Calculated properties

Crystal  Space group  System  Theory  Remark  Result
pseudomorphic Rh on Ag(100)  -  1 monolayer  r2SCAN+rVV10  -  work function 5.14 eV; shortest distance from the first layer to substrate Ag 2.79 Å; Bader charge per atom of the first layer -0.06 e; magnitude of the top layer's Hirshfeld spin moment per atom 1.17 μB; top layer's d-band centre relative to the Fermi level -1.30 eV
aluminum  Fm-3m  freestanding 1.27-nm-diameter nanowire oriented along the [100] direction, 32 atoms/cell  PBEsol on rescaled r2SCAN geometries  this method missed its lab check on elements' work functions  work function 4.25 eV
adlayer of Me-amd on Ru/Si-terminated CsCl-type RuSi(110)  -  0.97 nm² cell, Me-amd: N,N'-dimethylacetamidinate  rev-vdW-DF2  -  work function (4.1 per nm²) 2.43 eV; mean Bader charge per adsorbate (4.1 per nm²) -0.60 e
H adlayer on the Si-terminated t-WSi2(112) surface  -  cell cross-section 1.24 nm^2  rev-vdW-DF2  lies above a mixture of thinner and denser layers in rev-vdW-DF2  work function (14.5 per nm²) 4.50 eV; mean Bader charge per adsorbate (14.5 per nm²) -0.50 e
Co  P63/mmc  free-standing 1.06 nm thick (10-10) film, 10 atomic layers, both faces Co-terminated and cut 0.71 Å above the next layer  RPBE on rescaled PBEsol geometries  this method missed its lab check on elements' work functions  work function 4.53 eV
adlayer of 1,5-cyclooctadiene on the Ru(0001) surface  -  1.59 nm² cell, cod: 1,5-cyclooctadiene  rev-vdW-DF2  -  work function (0.6 per nm²) 4.30 eV; mean Bader charge per adsorbate (0.6 per nm²) -0.37 e; work function (1.3 per nm²) 3.68 eV; mean Bader charge per adsorbate (1.3 per nm²) -0.54 e; work function (1.9 per nm²) 3.24 eV; mean Bader charge per adsorbate (1.9 per nm²) -0.60 e
iridium  Fm-3m  substrate-free layer, 4 nm thick, parallel to the (111) plane, 18 monolayers  RPBE on rescaled r2SCAN geometries  this method missed its lab check on elements' work functions  work function 5.35 eV
titanium nitride  Fm-3m  substrate-free layer, 0.64 nm thick, parallel to the (100) plane, slab of 3 atomic layers, ordered H adlayer (5.6 atoms/nm²) on the top surface  PBEsol on rescaled r2SCAN geometries  this method missed its lab check on elements' work functions  work function (mean of the top and bottom faces) 4.18 eV
IrAl  Pm-3m  freestanding 1.33-nm-diameter nanowire oriented along the [111] direction, 54-atom Al27Ir27 repeat unit  RPBE on rescaled r2SCAN geometries  this method missed its lab check on elements' work functions  work function 4.81 eV
Nb  Im-3m  free-standing 1.06 nm diameter [100] nanowire, 16 atoms per repeat  PBEsol on rescaled r2SCAN geometries  this method missed its lab check on elements' work functions; run without spin, though it may be magnetic  work function 3.87 eV
epitaxial Nb strained to the in-plane lattice of W(110)  -  3 monolayers  r2SCAN+rVV10  -  work function 4.83 eV; shortest distance from the first layer to substrate W 2.81 Å; Bader charge per atom of the first layer 0.25 e; magnitude of the top layer's Hirshfeld spin moment per atom 0.00 μB; top layer's d-band centre relative to the Fermi level 1.02 eV
lone tin atom on a free-standing one-layer 1H-TaS2 membrane with one vacant S column (two S atoms missing)  -  as-landed position, N_sheet = 46 with PBC  rev-vdW-DF2  -  work function (on the atom's side) 5.69 eV